{"formula": "ZnPbTe2", "sg": "R3m, no. 160", "xc": "HSE06", "total magnetic moment per atom [μB per atom]": 0.0}
{"formula": "MgGe3N4", "sg": "P212121", "xc": "r2SCAN+rVV10", "modulus of rigidity [GPa]": 77, "modulus of elasticity [GPa]": 194}
{"formula": "IrGaPtSiS2", "sg": "P21, no. 4", "case": "(1 0 0) face", "xc": "r2SCAN", "γ_surf [J/m2]": 0.8}
{"formula": "PbCaSe2", "sg": "P4/mmm, no. 123", "xc": "HSE06", "calculated min. direct gap [eV]": 1.02, "calculated band-gap energy (incl. SOC) [eV]": 0.23}
{"formula": "Nb7TaLi8O24", "sg": "R3, no. 146", "xc": "r2SCAN", "calculated Kane parameter Ep for the transition across the lowest direct bandgap [eV]": 0.31}
{"formula": "BiAlCdTe", "sg": "R3m, no. 160", "xc": "HSE06", "calculated min. direct gap [eV]": 0.65}
{"formula": "NpRb2O4", "sg": "I4/mmm, no. 139", "case": "temperature: 300", "xc": "r2SCAN+U", "remark": "without scattering by spins", "phonon thermal conductivity κph in the direction where it is highest, from the Boltzmann equation with r2SCAN+U at room temperature [W/(m·K)]": 5.38, "average lattice thermal conductivity of the isotopically pure crystal at room temperature (BTE, r2SCAN+U) [W/(m·K)]": 4.22, "BTE-calculated LTC along the a axis at room temperature using r2SCAN+U [W/(m·K)]": 5.38, "b-axis κL at room temperature from the phonon BTE with r2SCAN+U [W/(m·K)]": 5.38, "phonon thermal conductivity in the c direction at room temperature from the BTE with r2SCAN+U force constants [W/(m·K)]": 1.85}
{"formula": "V3AlO6F2", "sg": "C2/m, no. 12", "xc": "r2SCAN+U", "compression modulus [GPa]": 140}